Simulation summary

Crystal	Space group	Functional	Result
Ca2Mg2Bi3	C2/m	r2SCAN+rVV10 shifted to the HSE06 gap	theoretical onset energy in excess of the band gap E_g 0.29 eV; direct absorption edge (α = 10 μm⁻¹) 1.48 eV; direct contribution to the absorption coefficient at 589 nm 18 per μm; maximum theoretical PV efficiency for a 0.5-micrometer-thick absorber (direct absorption only) 13.2 %
Ce₃Na₄S₈Tl	R-3m, rhombohedral	DFT-r2SCAN	ΔE_f -1.74 eV per atom
CaCuScSe₂Te	Cmcm, orthorhombic	DFT-r2SCAN	convex hull distance ΔE_hull 61 meV per atom; E_coh 4.37 eV per atom; mass density 5.04 g/cm3; energy of formation including the spin-orbit interaction -1.482 eV per atom
C₃MoY₃	Cmcm, orthorhombic	DFT-r2SCAN	⟨V_Bader⟩(Y) 15.1 Å³; ⟨V_Bader⟩(Mo) 21.0 Å³; ⟨V_Bader⟩(C) 18.1 Å³